formula & space group & method & mean distance from Pb to its 6 nearest neighbours [Å] & mean distance from Cd to its 6 nearest neighbours [Å] \\
\hline
CdPbSnS3 & No. 6 & PBE & 2.986 & 2.939 \\